According to HSE06 hybrid DFT, ZrGe2N4 (R-3m) has a computed minimum direct band gap of 2.42 eV.